trigonal Li₂NaP₂Sc (space group P-3m1) by r²SCAN → effective mass of electrons 0.58 m_e